Simulation summary

* β-TeI (C2/m), sheet, 2 layers: DFT-LDA cleavage energy Ecl 0.3 J m⁻²
* CdAt2 (R-3m), free-standing 2D crystal, 4 layers thick: rVV10 cleavage energy Ecl 0.3 J m⁻²